* hydroxylated monoclinic HfO2(-111), with 2.3 terminal OH and 2.3 bridging OH per nm², reaction Ru(EtCp)2 → Ru(EtCp)* + EtCp* (Ru(EtCp)2 = bis(ethylcyclopentadienyl)ruthenium), 1.31 nm² cell, gas at 10 Pa: transition-state theory on ωB97M-V//r²SCAN+rVV10 (remark: r2SCAN+rVV10 missed its lab check on sticking probabilities; the product can fall back, so it assumes a further step that takes 1 s; with estimated vibrations) log10(r_net / s⁻¹) per site at 150 °C, competing reactions neglected -22.4, log10(r_net / s⁻¹) per site at 250 °C, competing reactions neglected -20.8, log10(r_net / s⁻¹) per site at 350 °C, competing reactions neglected -19.7, log10(r_net / s⁻¹) per site at 450 °C, competing reactions neglected -18.9
* bare Cu(111), reaction [C4H9S]* + CoCp(CO)2 → C5H5* + [C4H9S]Co(CO)2 (CoCp(CO)2 = dicarbonyl(cyclopentadienyl)cobalt) at a full inhibitor layer of butanethiol (bound by BuSH → C4H9S* + ½ H2; 6.1 per nm²), 1.48 nm² cell, gas at 10 Pa: transition-state theory on r²SCAN+rVV10 (remark: not checked against measurements; an inhibitor lifts off the surface, over an unknown barrier; from a constrained structure, not a true saddle; its electronic state is in doubt; the final products' energy is unknown; with estimated vibrations) log10(r_net / s⁻¹) per site at 150 °C, competing reactions neglected -39.7, log10(r_net / s⁻¹) per site at 250 °C, competing reactions neglected -32.2, log10(r_net / s⁻¹) per site at 350 °C, competing reactions neglected -27.1
* TiN(100) (clean surface), reaction [C4H11Si]* + Ru(tmm)(CO)3 → [C4H11Si]Ru(tmm)(CO)2* + CO (Ru(tmm)(CO)3 = tricarbonyl(trimethylenemethane)ruthenium) at a full inhibitor layer of butylsilane (bound by SiH3(nBu) → SiC4H11* + ½ H2; 5.6 per nm²), 1.78 nm² cell, gas at 10 Pa: transition-state theory on r²SCAN+rVV10 (remark: not checked against measurements; from a constrained structure, not a true saddle; its electronic state is in doubt; other bonds change too; the final products' energy is unknown; with estimated vibrations) log10(r_net / s⁻¹) per site at 150 °C, competing reactions neglected -78.9, log10(r_net / s⁻¹) per site at 250 °C, competing reactions neglected -64.3, log10(r_net / s⁻¹) per site at 350 °C, competing reactions neglected -54.3
* bare W(110), reaction HfCl4 → HfCl3* + Cl* at a full inhibitor layer of CF3C2H4SH (bound by CF3C2H4SH → C3H4SF3* + ½ H2; 6.1 per nm²), 1.48 nm² cell, gas at 10 Pa: transition-state theory on optB88-vdW//r²SCAN+rVV10 (remark: not checked against measurements; a higher saddle may lie on the way; a product has no bond to the surface, and might desorb; an inhibitor lifts off the surface, over an unknown barrier; from a constrained structure, not a true saddle; includes a rearrangement of the surface; the inhibitors move aside, over an unknown barrier; the top may be a constrained point on the way into the layer; with estimated vibrations) log10(r_net / s⁻¹) per site at 150 °C, competing reactions neglected -34.9, log10(r_net / s⁻¹) per site at 250 °C, competing reactions neglected -28.5, log10(r_net / s⁻¹) per site at 350 °C, competing reactions neglected -24.1
* amorphous Al2O3 surface bearing 7.2 OH groups per nm², reaction [C6H6N]* + ZnEt2 → Et* + [C6H6N]ZnEt (ZnEt2 = diethylzinc) at a full inhibitor layer of aniline (bound by aniline + OH* → C6H6N* + H2O; 4.5 per nm²), 1.11 nm² cell, gas at 10 Pa: transition-state theory on HSE06-D3(BJ)//r²SCAN+rVV10 (remark: not checked against measurements; a higher saddle may lie on the way; one patch of a glass that a learned potential made; the slab has a lower form; with estimated vibrations) log10(r_net / s⁻¹) per site at 150 °C, competing reactions neglected -26.8, log10(r_net / s⁻¹) per site at 250 °C, competing reactions neglected -22.0, log10(r_net / s⁻¹) per site at 350 °C, competing reactions neglected -18.6
* methylated amorphous SiO2 as a model for SiOCH, with 2.8 Si–CH3 nm⁻² and 1.4 OH nm⁻², reaction [C4H12NSi]* + Ru(cymene)(chd) → [C4H12NSi]Ru(cymene)* + chd (Ru(cymene)(chd) = (1,3-cyclohexadiene)(p-cymene)ruthenium) at a full inhibitor layer of bis(dimethylamino)dimethylsilane (bound by SiMe2(NMe2)2 + H* → SiC4H12N* + C2H7N; 0.7 per nm²), 1.45 nm² cell, gas at 10 Pa: transition-state theory on optB88-vdW//r²SCAN+rVV10 (remark: not checked against measurements; from a constrained structure, not a true saddle; one patch of a glass that a learned potential made; the products lie above the transition state; the slab may have a lower form; the top may be a constrained point on the way into the layer; with estimated vibrations) log10(r_net / s⁻¹) per site at 150 °C, competing reactions neglected -21.2, log10(r_net / s⁻¹) per site at 250 °C, competing reactions neglected -16.8, log10(r_net / s⁻¹) per site at 350 °C, competing reactions neglected -14.0
* clean (0001) surface of ruthenium, reaction Al(iBu)3 → Al(iBu)2* + iBu* (Al(iBu)3 = triisobutylaluminium) at a full inhibitor layer of aniline (bound by aniline → C6H6N* + ½ H2; 1.9 per nm²), less one molecule per cell,, 1.57 nm² cell, gas at 10 Pa: transition-state theory on optB88-vdW//r²SCAN+rVV10 (remark: not checked against measurements; from a constrained structure, not a true saddle; the product can fall back, so it assumes a further step that takes 1 s; with estimated vibrations) log10(r_net / s⁻¹) per site at 150 °C, competing reactions neglected 4.2, log10(r_net / s⁻¹) per site at 250 °C, competing reactions neglected 4.1, log10(r_net / s⁻¹) per site at 350 °C, competing reactions neglected 3.7
* β-Si3N4(0001) with 6.0 Si-H and 6.0 NH per nm², reaction Ru(dmbd)(CO)3 → Ru(dmbd)(CO)2* + CO (Ru(dmbd)(CO)3 = tricarbonyl(2,3-dimethylbutadiene)ruthenium), 1.50 nm² cell, gas at 10 Pa: transition-state theory on rev-vdW-DF2//r²SCAN+rVV10 (remark: this method missed its lab check on sticking probabilities) log10(r_net / s⁻¹) per site at 150 °C, competing reactions neglected -21.7, log10(r_net / s⁻¹) per site at 250 °C, competing reactions neglected -17.6, log10(r_net / s⁻¹) per site at 350 °C, competing reactions neglected -14.7, log10(r_net / s⁻¹) per site at 450 °C, competing reactions neglected -12.6
* Si0.5Ge0.5(100) with Si-OH and Ge-H on every dimer, zigzagging between the two sides of the row, reaction O-H* + MoOCl4 → O-MoOCl3* + HCl, 1.22 nm² cell, gas at 10 Pa: transition-state theory on rev-vdW-DF2//r²SCAN+rVV10 (remark: this method missed its lab check on sticking probabilities; an electron probably moves on adsorption; one random arrangement of the alloy) log10(r_net / s⁻¹) per site at 150 °C, competing reactions neglected 3.3, log10(r_net / s⁻¹) per site at 250 °C, competing reactions neglected 4.1, log10(r_net / s⁻¹) per site at 350 °C, competing reactions neglected 4.1, log10(r_net / s⁻¹) per site at 450 °C, competing reactions neglected 4.0